Simulation summary

According to hybrid DFT (HSE06), Al2As5BGa2 in #1 (P1 order with 63% unlike pairs) has a relative energy taking the Cm atomic ordering with 58% unlike-species pairs as zero of -0.085 meV atom⁻¹.
At the HISS+SOC level, ordered TaSe0.75S1.25 in #8 (Cm order with 50% unlike pairs) (remark: doubtful: it includes the strain energy of another functional's geometry) shows a relative energy taking the Cm atomic ordering with 58% unlike-species pairs as zero of 1.072 meV atom⁻¹.